DFT results

Q: What does PET-OMAD-S (machine-learned potential) give for corundum-type indium sulphide (+1.5% [0001]/[1-100] shear strain)?
A: The strain energy per atom is 0.302 meV atom⁻¹ and the shearing stress (τ) is 0.297 GPa.

Task: estimate the r2SCAN+SOC result for Ba2CuNiGe6 (Amm2) (at 8 GPa).
Answer: DOS near E_F (about ±0.2 eV) 0.298 states/eV per atom

Q: What does r2SCAN meta-GGA give for YCN2F (#63)?
A: The bulk modulus B is 92 GPa.

Task: estimate the HSE06 hybrid DFT result for ZnAg2Pd2 (#139).
Answer: lowest ω_opt(Γ) (< 0 if imaginary) 82.93 cm⁻¹

Q: What does DFT (PBEsol) give for GaNaGeSeS3 (#1)?
A: The longitudinal sound velocity v_l (polycrystalline) is 3.442 km/s, the polycrystalline transverse sound velocity is 1.831 km/s and the Debye temperature from elastic constants is 209.2 K.

Q: What does SevenNet-0 (machine-learned potential) give for CuPt2Zr (#139) (lattice parameters set to TiPt2Cu values) (remark: without LO-TO splitting)?
A: The highest optical phonon frequency at Γ is 220 cm⁻¹.

Q: What does HSE06 hybrid DFT give for 2H-vanadium(IV) telluride (#194) (lattice parameters set to MoTe2 values)?
A: The magnetization M is 0.3 μB/atom.

Task: estimate the r2SCAN meta-GGA result for Cu2RuW (#38).
Answer: electron-phonon coupling constant λ 0.530 and 300 K electron mean free path 3.170 nm

Q: What does DFT (PBEsol) give for Ru2MnTa (#123)?
A: The enthalpy of formation is -0.2 eV/atom.

Q: What does OFR2 give for ScAgZnAl (F-43m) (+3% biaxial strain in the (001) plane, other dimensions held) (remark: doubtful: the average over energy may be far from the value at the Fermi level itself, and can even change the other way)?
A: The DOS near E_F (about ±0.2 eV) is 0.314 states/eV per atom.

Q: What does LDA (VWN) give for Ir2ZnGa (P4/mmm) (remark: doubtful)?
A: The avg. Fermi velocity v_F is 9.939 10⁵ m/s.

Q: What does DFT (PBEsol) give for fluorite-type nickel disilicide ([110] axis strained by +3%, remaining dimensions unchanged) (remark: without LO-TO splitting)?
A: The highest optical phonon frequency at Γ is 323 cm⁻¹.

Q: What does r2SCAN+rVV10 give for SnIn2ZnO6 (#146)?
A: The enthalpy of formation is -1.8 eV/atom.

Task: estimate the HSE06 hybrid DFT result for NbPdCu4 (F-43m).
Answer: Voigt-Reuss-Hill Poisson ratio ν_VRH 0.301, longitudinal sound velocity v_l (polycrystalline) 5.384 km/s, polycrystalline transverse sound velocity 2.873 km/s and Debye temperature from elastic constants 405.7 K

Task: estimate the DFT (PBEsol) result for Al5PtIr4 (#123).
Answer: bulk modulus B 234 GPa

Task: estimate the DD-r2SCANH result for Li2HgSnSeTe3 (Cm) (+2.4% uniaxial strain along [010], other dimensions held).
Answer: calculated bandgap 1.3 eV